DFT results

* HfO2: monoclinic HfO2 with 2 Al added, and 2 Hf and 1 O removed, structure 3ec0bc: PBEsol relative energy (starting structure = 0) 0.22 eV